Calculated properties

Formula & Space group & System & Method & Remark & Result \\
\hline
TiO2 & P42/mnm & rutile-type structure, shear on (110) along [001], other stresses relaxed & DFT (r2SCAN) & - & frequency of the softest non-translational phonon mode in a small supercell under 1.4% shear strain (negative values denote imaginary modes) 1.37 THz \\
Si-O bond-breaking step in wet etching of SiO2 (modeled by the Si(OSiH3)F2-OSiH3 cluster) by liquid water & - & associative route in pure H₂O, 2 explicit waters in addition to the reactants & DLPNO-CCSD(T)/CBS//B3LYP-D4 plus ωB97M-V/SMD solvation & this method missed its lab check & G_rel of the product complex (25 °C, reference: infinitely separated reactants) 36.7 kJ/mol \\